Calculated properties

formula, symmetry, method, density of states within about 0.2 eV of the Fermi energy [states/eV per atom], Fermi-surface average of v_F [10⁵ m/s]
rock-salt HfN, Fm-3m, DFT (PBE), 0.312, 10.64